Simulation summary

| formula | symmetry | system | theory | remark | result | measured |
|---|---|---|---|---|---|---|
| BaPdZn2 | R-3m | +2.4% biaxial strain in the (0001) plane | HSE06 hybrid DFT | - | calculated bandgap energy 0.00 eV | - |
| Ti3ReCo2 | P4/mmm | - | PET-OMat-S (machine-learned potential) | - | elastic tensor component C44 63.18 GPa; isotropic Poisson ratio (VRH) 0.317; polycrystalline longitudinal elastic wave velocity vl 5.509 km s⁻¹; polycrystalline transverse sound velocity 2.853 km s⁻¹; elastic Debye temperature θD 394.9 K | - |
| Cs2Na2ZrS3Se | P1 | - | GGA-PBEsol | - | Hill shear modulus 4.62 GPa; Hill-averaged Young's modulus 12.31 GPa; isotropic Poisson ratio (VRH) 0.332; polycrystalline longitudinal elastic wave velocity vl 2.516 km s⁻¹; polycrystalline transverse sound velocity 1.261 km s⁻¹ | - |
| Zr4NiPd | P4/mmm | - | rev-vdW-DF2 | doubtful: it includes the strain energy of another functional's geometry | formation energy -0.39 eV per atom | - |
| Mn3Co4Ru2Bi3 | Imm2 | - | HSE12s | - | net magnetization 1.71 μB/atom | - |
| CaNiSi2 | R-3m | - | r²SCAN+rVV10 | - | V/N 17.2 Å3/atom | - |
| GdScCu2O2Te2 | P4mm | - | GGA-PBEsol | - | mass density 7.385 g/cm³; average nearest-neighbor distance 2.389 Å; unit-cell edge length a 3.869 Å; unit-cell edge length c 9.260 Å; mean bond length between the Gd site and its 4 nearest neighbours 2.270 Å | - |
| Pt2Se3Te | P3m1 | [1-100] axis strained uniaxially by +2% | r²SCAN+D3(BJ) | - | lowest optical-branch frequency at the BZ center (negative for an imaginary mode) 34.36 cm-1 | - |
| magnesium selenate (MgSeO4) | I-4 | - | DFT-LDA | - | formation energy -1.59 eV per atom | MgSeO4 (phase not stated): formation enthalpy -968.51 kJ/mol (298 K) |
| Au2CdSiSeS2Te | Cm | - | r2SCAN meta-GGA | - | V/N 24.9 Å3/atom | - |
| Ta2AgAl | I4/mmm | - | HSE06 hybrid DFT | doubtful | mean magnitude of the group velocity on the Fermi surface 5.698 10⁵ m/s | - |
| In4AlN5 | I-4m2 | - | r2SCAN meta-GGA | - | formation energy -0.35 eV per atom | - |
| LaY3C8 | Immm | - | HSE06 hybrid DFT | - | bulk modulus K 113 GPa | - |
| Ag4C2S3O3 | Pm | - | r²SCAN+D4 | doubtful: the cell and its end members may not have kept one structure | E_mix (ref. Ag2CO3 and Ag2CS3, both P21/m) -7.985 meV/atom | - |
| CuNiZn2 | P4/mmm | - | HSE06 hybrid DFT | - | lowest optical-branch frequency at the BZ center (negative for an imaginary mode) 135.1 cm-1 | - |
| MgHfZrPd | P4mm | - | PET-OMat-S (machine-learned potential) | without LO-TO splitting | highest optical phonon frequency at Γ 245 cm-1 | - |
| Y3TiN4 | Cmmm | - | r2SCAN meta-GGA | - | formation energy -1.84 eV per atom | - |
| HfRhAu2 | P4/mmm | - | PET-OMat-S (machine-learned potential) | - | formation energy -0.50 eV per atom | - |
| NaBeP | P4/nmm | - | HSE06 hybrid DFT | - | formation energy -0.52 eV per atom | - |
| wurtzite zinc(II) oxide | P63mc | [1-100]–[11-20] shear strain: +4.5% | HSE06 hybrid DFT | - | average nearest-neighbor distance 1.977 Å; shortest Zn–neighbor distance in the first coordination shell 1.977 Å; longest center-to-vertex distance in the Zn coordination polyhedron 1.987 Å | - |
| CuIn | P63/mmc | uniaxial [1-100] strain of +3%, laterally clamped | r2SCAN meta-GGA | without LO-TO splitting | highest optical phonon frequency at Γ 232 cm-1 | - |
| SrInAs | P3m1 | - | WC | - | formation energy -0.76 eV per atom | - |
| rhombohedral LAO | - | [0001] axis strained uniaxially by +0.8% | MS1 | - | energy difference ΔE with respect to the unstrained lattice 0.713 meV/atom; uniaxial stress (+ tensile, − compressive) 2.916 GPa | - |
| cubic triniobium tin | - | [111] axis strained uniaxially by +2% | MACE-MPA-0 (machine-learned potential) | - | energy difference ΔE with respect to the unstrained lattice 4.071 meV/atom; uniaxial stress (+ tensile, − compressive) 3.468 GPa | - |
| ruthenium(IV) oxide (RuO2) | P42/mnm | - | HSE06 hybrid DFT | - | lowest optical-branch frequency at the BZ center (negative for an imaginary mode) 205.1 cm-1 | - |
| Sc6Bi2PS3 | C2/m | - | GGA-PBEsol | - | V/N 20.1 Å3/atom | - |
| SrRuNiO6 | P312 | - | HSE06 hybrid DFT | doubtful: the run may have ended in a false, metastable or unconverged electronic or spin state | N(E) within ~0.2 eV of EF 0.260 states/eV per atom | - |
| Cs3RbCu2P2 | Pm | - | r2SCAN meta-GGA | - | lowest optical-branch frequency at the BZ center (negative for an imaginary mode) 35.05 cm-1 | - |
| RbNa2BN2 | I4/mmm | - | HSE06 hybrid DFT | - | calculated minimum direct band gap 3.661 eV | - |
| VCoSb | F-43m | at a pressure of 2.5 GPa | GGA-PBEsol | - | N(E) within ~0.2 eV of EF 1.243 states/eV per atom; mean magnitude of the group velocity on the Fermi surface 1.158 10⁵ m/s; spin polarisation near the Fermi level 94.12 %; maximum site-projected spin moment 1.035 Bohr magnetons | - |
| Ca2PtAu | Fm-3m | - | r2SCAN meta-GGA | without LO-TO splitting | highest optical phonon frequency at Γ 218 cm-1 | - |
| Pd3Cu | Pm-3m | - | GGA-PBEsol | - | V/N 13.8 Å3/atom | - |